Simulation summary

At the SevenNet-l3i5 (machine-learned potential) level, Sn2SiGeS4Se4 (space group P-1) (remark: doubtful: it includes the strain energy of another functional's geometry) shows a heat of formation of -0.3 eV/atom. At the LDA level, tetragonal Ta$_2$Ru$_3$ (space group I4/mmm) (remark: doubtful: it includes the strain energy of another functional's geometry) shows a heat of formation of -0.2 eV/atom. At the PET-OMat-S (machine-learned potential) level, hexagonal CaNi$_4$Ga$_6$ (space group P-6m2) shows a heat of formation of -0.4 eV/atom. According to HSE, tetragonal NbRuRhAl (space group P4mm) (remark: doubtful: it includes the strain energy of another functional's geometry) has a heat of formation of -0.8 eV/atom.